Calculated properties

transition-state theory on rev-vdW-DF2//r²SCAN+rVV10 run on AlN(0001) with 3/4 ML NH2 and 1/4 ML NH3 on the top-layer Al atoms, (cyclopentadienyl)trimethoxohafnium adsorbed, surface cell area 1.00 nm², p = 10 Pa (remark: not checked against measurements; the polar slab has an unscreened field) finished: lg θeq for molecular adsorption at 250 °C, with no reactions considered = -11.2
r²SCAN + Boltzmann transport run on D513 Ni2Al3(11-20) roughened by 0.5 monolayer of its own atoms on random lattice sites, sample-averaged (N = 2), 135 Å² surface area per cell (remark: this method missed its lab check on pure metals) finished: degree of diffuse electron scattering, 1 - p (0 when purely specular) = 0.858, current-direction-averaged slope of film resistivity versus inverse thickness per surface, thick-film limit = 26.09 μΩ cm nm, surface-scattering contribution to the resistivity–thickness product per surface, thick-film limit, current along [0001] = 31.06 μΩ cm nm, surface-scattering contribution to the resistivity–thickness product per surface, thick-film limit, current along [1-100] = 21.10 μΩ cm nm
LDA run on HfO2:(V,N) in the polar Pca2₁ phase, 3.12% cation-site V and 1.56% anion-site N, σ = 0, Hf31VO63N SQS (one configuration), monodomain, direction 1 = longest axis, direction 3 = +P defined from the fluorite structure (remark: not checked against measurements) finished: elastic tensor component C44 = 94 GPa, elastic tensor component C55 = 95 GPa, elastic tensor component C66 = 139 GPa
r²SCAN+rVV10 run on bare (0001) face of ruthenium, reaction Ta(NMe2)5 → C10H29N5Ta* + H* (by C-H scission; Ta(NMe2)5 = pentakis(dimethylamido)tantalum) at a full inhibitor layer of bis(dimethylamino)dimethylsilane (bound by SiMe2(NMe2)2 → SiC6H17N2* + ½ H2; 1.9 per nm²), lateral cell area: 1.57 nm² (remark: an unconfirmed saddle; the inhibitors move aside, over an unknown barrier) finished: transition-state C–H distance (reacting atoms) = 1.88 angstrom, transition-state H–Ru distance (reacting atoms) = 3.22 angstrom, transition-state C–Ru distance (reacting atoms) = 3.71 angstrom
LAK + Boltzmann transport with a constant mean free path run on FeTaP in Pnma, no. 62, r²SCAN meta-GGA geometry, axes labelled c, a, b from longest to shortest (remark: the same calculation in r2SCAN missed its lab check) finished: ordinary low-field Hall coefficient RH for B ∥ a at 295 K (negative for electrons) = -5.94 ×10⁻¹⁰ m³/C, ordinary Hall coefficient R0 at 295 K in a weak field parallel to b (negative for electron-like carriers) = 6.47 ×10⁻¹⁰ m³/C, low-field ordinary RH (295 K, H ∥ c) = -7.64 ×10⁻¹⁰ m³/C, directional mean of the ordinary Hall coefficient for ωcτ ≪ 1 at 295 K (RH < 0 for electrons) = -2.37 ×10⁻¹⁰ m³/C
ωB97M-V//r²SCAN+rVV10 run on a-Al2O3 (7.2 OH/nm²), reaction O-H* + HfCl4 → O-HfCl3* + HCl at a full inhibitor layer of acetic acid (bound by AcOH + OH* → C2H3O2* + H2O; 5.4 per nm²), less one molecule per cell,, lateral cell area: 1.11 nm² (remark: not checked against measurements; one patch of a glass that a learned potential made; the reference layer relaxed to a lower form; the slab has a lower form) finished: ΔE‡ relative to the separated reactants = 0.04 eV, activation energy from the adsorbed state = 1.95 eV, ETS(inhibited) − ETS(uninhibited), each at its best site = 1.96 eV, overall energy change of reaction from isolated reactants to isolated products = -0.54 eV
CCSD(T)//ωB97X-D3(BJ) run on the gas-phase dissociative ionization e⁻ + SiOF(OH) → SiO(OH)⁺ + F + 2 e⁻ (remark: not checked against measurements) finished: thermodynamic threshold energy at 0 K = 15.44 eV
r²SCAN+rVV10 run on single K atom on freestanding pristine monolayer MoSe2 in the 1H phase, at its final position after adsorption finished: K Bader charge = 0.89 e, shortest K–Se distance d_min = 3.21 angstrom
r2SCAN run on amorphous phase of In-Ga-Zn-O with 2:1:2 cation stoichiometry, Zn atom (bonded to 4 O at 1.89 to 1.99 Å), quenched structure 4, no defects (remark: such values missed their lab check; a learned potential made the glass) finished: nuclear quadrupole coupling constant C_Q of ⁶⁷Zn = 22.0 MHz, EFG asymmetry parameter η = 0.17
r2SCAN run on oxygen vacancy near the a-HfO2/a-InGaZn4O7 interface, 5.4 Å into the amorphous HfO2 from interface 1, total charge +2, reaction: H in the O vacancy + H on a nearby anion → the vacancy + H2 (remark: one path at one site in one model; not checked against measurements) finished: Ea,fwd = 1.14 eV, barrier height for the reverse reaction = 0.31 eV, reaction energy = 0.83 eV
transition-state theory on r²SCAN+rVV10 run on amorphous SiO2 with 4.1 OH per nm², reaction O-H* + Ru(EtCp)(NC4H4) → O-Ru(NC4H4)* + EtCpH (Ru(EtCp)(NC4H4) = (ethylcyclopentadienyl)(pyrrolyl)ruthenium), 1.45 nm² cell, gas at 10 Pa (remark: this method missed its lab check on sticking probabilities; a lower path may exist; an upper limit; one patch of a glass that a learned potential made; the adsorbed and transition states count from slightly different forms of the surface; the product can fall back, so it assumes a further step that takes 1 s; the reference surface relaxed to a lower form; the slab has a lower form; with estimated vibrations) finished: log10 of net reaction events per site per second at 150 °C, disregarding competing reactions = -18.7, log10 of net reaction events per site per second at 250 °C, disregarding competing reactions = -14.3, log10 of net reaction events per site per second at 350 °C, disregarding competing reactions = -11.6, log10 of net reaction events per site per second at 450 °C, disregarding competing reactions = -9.7
r²SCAN-D4//ωB97X-D3(BJ) run on the gas-phase dissociative electron attachment e⁻ + Mn(MeCp)(CO) → Mn(CO) + MeCp⁻ (remark: not checked against measurements; a ligand is only loosely held, with no true bond) finished: thermodynamic threshold energy at 0 K = 2.33 eV